PBEsol gives the step along [011] on the Al-terminated (100) surface of cubic nickel monoaluminide in No. 221 (unreconstructed, one layer high, from the vicinal (2 -1 1) surface with terraces 4.0 Å wide, third lowest-energy edge termination in PBEsol at midway chemical potentials, whose least coordinated atom is Al with 4 neighbours, with 1 more Al atom per period than the crystal and its terraces would have) (remark: such dipoles came out smaller than the few measured ones) a dipole moment per step-edge period μ_step (positive for a work function decrease) of -0.215 D.
RPBE on rescaled PBEsol geometries gives the open [1-100] step on the (0001) surface of hexagonal ruthenium in No. 194 (stepped (11-28) face without reconstruction, monolayer steps, 5.4 Å terrace width, two alternating step edges averaged) (remark: such dipoles came out smaller than the few measured ones) a dipole moment per step-edge period μ_step (positive for a work function decrease) of 0.369 D.
PBEsol gives the open step along [11-2] on the N-ended (111) surface of TiN in Fm-3m (unreconstructed, one layer high, from the vicinal (153) surface with terraces 4.5 Å wide, second lowest-energy edge termination in PBEsol at midway chemical potentials, whose least coordinated atom is N with 2 neighbours, stoichiometric) (remark: such dipoles came out smaller than the few measured ones) a dipole moment per step-edge period μ_step (positive for a work function decrease) of 0.781 D.
RPBE on rescaled PBEsol geometries gives the ledge along [1-10] on the (110)-oriented surface of cubic ruthenium aluminide in No. 221 (1 ML step without reconstruction, from vicinal (3 3 -1) (w_terrace = 8.9 Å), 2nd most stable step-edge termination at mid-range μ in PBEsol, CN_min = 7 (Ru), ΔN_Al = −0.5 per period referenced to bulk and terraces) (remark: such dipoles came out smaller than the few measured ones) a dipole moment per step-edge period μ_step (positive for a work function decrease) of 0.001 D.
PBEsol gives the open [11-2] step on the (111) surface of cobalt disilicide (fluorite structure, unreconstructed, full Si-Co-Si trilayer termination, single-layer step on vicinal (153), terrace width 5.6 Å, most stable edge in PBEsol at midpoint chemical potentials, lowest-coordinated edge atom 5-fold Si, 1 excess Si per period relative to bulk and terraces) (remark: such dipoles came out smaller than the few measured ones) a dipole moment per step-edge period μ_step (positive for a work function decrease) of 0.259 D.
PBEsol gives the step along [1-12] on the (110) surface of Cu in Fm-3m (unreconstructed, one layer high, from the vicinal (11 9 -1) surface with terraces 10.3 Å wide) (remark: rough, as it depends on the slab's thickness; such dipoles came out smaller than the few measured ones) a dipole moment per step-edge period μ_step (positive for a work function decrease) of 0.006 D.
PBEsol predicts that the close-packed B-type step (triangular microfacet) on the (111) surface of cubic aluminum in No. 225 (vicinal model: unreconstructed (775), single-height steps, terrace width = 15.6 Å) (remark: rough, as it depends on the slab's thickness; such dipoles came out smaller than the few measured ones) has a dipole moment per step-edge period μ_step (positive for a work function decrease) of -0.008 D.
RPBE on rescaled PBEsol geometries gives the ledge along [1-10] on the (110)-oriented surface of tungsten disilicide (C11b structure, unreconstructed, one layer high, from the vicinal (1 1 -1) surface with terraces 7.8 Å wide, lowest-energy edge termination in PBEsol at midway chemical potentials, whose least coordinated atom is Si with 5 neighbours, with 1 more Si atom per period than the crystal and its terraces would have) (remark: such dipoles came out smaller than the few measured ones) a dipole moment per step-edge period μ_step (positive for a work function decrease) of -0.108 D.
r2SCAN+rVV10 on rescaled PBEsol geometries predicts that the open [11-2] step on the (111) surface of nickel disilicide (CaF₂ structure, non-reconstructed, from vicinal (132) with monolayer steps separated by 7.6 Å terraces, complete Si–Ni–Si sandwich on top, step-edge termination with the third lowest PBEsol energy midway between the Si-rich and Ni-rich limits, fewest neighbors on Ni (4), 1 fewer Si per edge repeat than bulk and terraces account for) (remark: rough, as it depends on the slab's thickness; such dipoles came out smaller than the few measured ones) has a dipole moment per step-edge period μ_step (positive for a work function decrease) of 0.036 D.
r2SCAN+rVV10 on rescaled PBEsol geometries gives the step along [0-11] (that of faces tilted towards (100)) on the (211) surface of Mo in Im-3m (unreconstructed, one layer high, from the vicinal (833) surface with terraces 9.9 Å wide) (remark: such dipoles came out smaller than the few measured ones) a dipole moment per step-edge period μ_step (positive for a work function decrease) of 0.169 D.
RPBE on rescaled PBEsol geometries predicts that the densely packed, square-faceted A step on the (111) facet of cubic rhodium metal in No. 225 (vicinal model: unreconstructed (112), single-height steps, terrace width = 6.2 Å) (remark: such dipoles came out smaller than the few measured ones) has a dipole moment per step-edge period μ_step (positive for a work function decrease) of 0.136 D.
PBEsol gives the ledge along [010] on the (100)-oriented surface of cubic iridium in No. 225 (vicinal model: unreconstructed (501), single-height steps, terrace width = 9.6 Å) (remark: such dipoles came out smaller than the few measured ones) a dipole moment per step-edge period μ_step (positive for a work function decrease) of 0.286 D.